| crystal | symmetry | theory | result |
|---|---|---|---|
| hexagonal CrRb3O3 | #193 | DFT (r2SCAN) | volume 37 Å³ per atom |
| orthorhombic Ir2Fe | #71 | DFT (r2SCAN) | net moment 0.9 μB per atom |
| orthorhombic Sr3GeH2 | #63 | r2SCANh | net moment 0.0 μB per atom |
| rhombohedral Al2Be3Si5C8 | #160 | DFT (LDA) | density 3.10 g/cm³ |